First-principles data

MgCoP (Pnma) was studied in r2SCAN, where its N_3d(EF) of Co in states/(eV·Co atom) equals 0.78 and its N_3p(EF) of P in states/(eV·P atom) equals 0.31.